Computed values

We ran vdW-DF-cx on Sb substituting for Sn in TiSn2S6 (P-3m1) (1 in 8) (remark: doubtful: it includes the strain energy of another functional's geometry) and found that its substitution energy is 1.0 eV.